LiBSiO$_{4}$ (space group I-4, #82), +1.6% (001) biaxial strain, out-of-plane dimension fixed by PBEsol -> E$_{strained}$ − E$_{unstrained}$ 2.463 meV atom⁻¹, mean in-plane stress σ$_{∥}$ (positive = tensile) 3.103 GPa
L12 MgAg$_{3}$, -1.6% (001) biaxial strain by WC (remark: doubtful) -> E$_{strained}$ − E$_{unstrained}$ 1.419 meV atom⁻¹
antifluorite rubidium sulphide (space group Fm-3m, #225), -0.8% (001) biaxial strain by PBE+D3(BJ) -> E$_{strained}$ − E$_{unstrained}$ 0.581 meV atom⁻¹, mean in-plane stress σ$_{∥}$ (positive = tensile) -0.275 GPa
Mg2Si (space group Fm-3m), -1% biaxial strain in the (110) plane by PBEsol -> E$_{strained}$ − E$_{unstrained}$ 1.818 meV atom⁻¹, mean in-plane stress σ$_{∥}$ (positive = tensile) -1.374 GPa
SnSi$_{3}$ (space group P-4m2, #115), -0.8% [100] uniaxial strain by TPSS -> E$_{strained}$ − E$_{unstrained}$ 0.596 meV atom⁻¹, σ (uniaxial, tension positive) -1.010 GPa
antifluorite lithia, strained +0.75% in shear between [001] and [110] by PBEsol -> E$_{strained}$ − E$_{unstrained}$ 0.083 meV atom⁻¹, shear stress 0.440 GPa
rock-salt TiN (space group Fm-3m), +1% uniaxial strain along [111] by MEAM (force field) -> E$_{strained}$ − E$_{unstrained}$ 1.359 meV atom⁻¹, σ (uniaxial, tension positive) 4.561 GPa
MgZn$_{2}$O$_{3}$ (space group P3m1, #156), +1% [0001] uniaxial strain by SevenNet-0 (machine-learned potential) -> E$_{strained}$ − E$_{unstrained}$ 0.652 meV atom⁻¹, σ (uniaxial, tension positive) 1.702 GPa
zinc-blende GaAs (space group F-43m), -1.5% uniaxial strain along [110], other dimensions held by GFN1-xTB (tight binding) -> E$_{strained}$ − E$_{unstrained}$ 1.761 meV atom⁻¹, σ (uniaxial, tension positive) -1.558 GPa
InBN$_{2}$ (space group P-4m2, #115), -3% (001) biaxial strain by PBEsol -> E$_{strained}$ − E$_{unstrained}$ 22.21 meV atom⁻¹, mean in-plane stress σ$_{∥}$ (positive = tensile) -12.35 GPa
zinc blende ZnO, +1.5% (001) biaxial strain by RPBE -> E$_{strained}$ − E$_{unstrained}$ 1.639 meV atom⁻¹, mean in-plane stress σ$_{∥}$ (positive = tensile) 1.412 GPa
layered LiRhO$_{2}$, -1% (0001) biaxial strain by PBE -> E$_{strained}$ − E$_{unstrained}$ 1.732 meV atom⁻¹, mean in-plane stress σ$_{∥}$ (positive = tensile) -2.817 GPa
beta-trilithium antimonide, -0.5% [111] uniaxial strain by vdW-DF-cx -> E$_{strained}$ − E$_{unstrained}$ 0.159 meV atom⁻¹, σ (uniaxial, tension positive) -0.552 GPa
indium(III) phosphide, [111] axis strained by +2%, remaining dimensions unchanged by PET-OMat-S+D3(BJ) (machine-learned potential) -> E$_{strained}$ − E$_{unstrained}$ 3.647 meV atom⁻¹, σ (uniaxial, tension positive) 2.296 GPa
rock salt strontia (space group Fm-3m, #225), +1% (111) biaxial strain, out-of-plane dimension fixed by rigid-ion Morse (force field) -> E$_{strained}$ − E$_{unstrained}$ 1.768 meV atom⁻¹, mean in-plane stress σ$_{∥}$ (positive = tensile) 1.627 GPa
ruthenium oxide (space group P4$_{2}$/mnm, #136), +3% (001) biaxial strain, out-of-plane dimension fixed by MACE-MPA-0 (machine-learned potential) -> E$_{strained}$ − E$_{unstrained}$ 26.98 meV atom⁻¹, mean in-plane stress σ$_{∥}$ (positive = tensile) 12.55 GPa
wurtzite carborundum, +2.4% [0001] uniaxial strain by Vashishta (force field) -> E$_{strained}$ − E$_{unstrained}$ 5.887 meV atom⁻¹, σ (uniaxial, tension positive) 8.283 GPa
NaNCO (space group R3m), +1.5% biaxial strain in the (0001) plane, other dimensions held by MACE-MPA-0 (machine-learned potential) -> E$_{strained}$ − E$_{unstrained}$ 0.922 meV atom⁻¹, mean in-plane stress σ$_{∥}$ (positive = tensile) 0.633 GPa
MgCdS$_{2}$ (space group P3m1, #156), +1.5% [0001] uniaxial strain by PET-OMAD-S+D3(BJ) (machine-learned potential) -> E$_{strained}$ − E$_{unstrained}$ 0.944 meV atom⁻¹, σ (uniaxial, tension positive) 0.903 GPa
Ni2Ga3 (space group P-3m1), +1% biaxial strain in the (0001) plane by PET-OMAD-S (machine-learned potential) -> E$_{strained}$ − E$_{unstrained}$ 2.156 meV atom⁻¹, mean in-plane stress σ$_{∥}$ (positive = tensile) 2.515 GPa
aluminium antimonide, [110] axis strained by +3%, remaining dimensions unchanged by SevenNet-0 (machine-learned potential) -> E$_{strained}$ − E$_{unstrained}$ 6.012 meV atom⁻¹, σ (uniaxial, tension positive) 2.086 GPa
SiGe (space group P-3m1), +3.6% uniaxial strain along [0001], other dimensions held by MACE-MPA-0 (machine-learned potential) -> E$_{strained}$ − E$_{unstrained}$ 15.49 meV atom⁻¹, σ (uniaxial, tension positive) 6.037 GPa
rock salt strontium monoselenide (space group Fm-3m, #225), +3% (001) biaxial strain by optB88-vdW -> E$_{strained}$ − E$_{unstrained}$ 17.67 meV atom⁻¹, mean in-plane stress σ$_{∥}$ (positive = tensile) 2.818 GPa
PtS (space group P42/mmc), -1.5% biaxial strain in the (001) plane by GFN1-xTB (tight binding) (remark: doubtful: it relaxed to a cell whose proportions differ from the given one's by over 8%) -> E$_{strained}$ − E$_{unstrained}$ 2.255 meV atom⁻¹, mean in-plane stress σ$_{∥}$ (positive = tensile) -1.216 GPa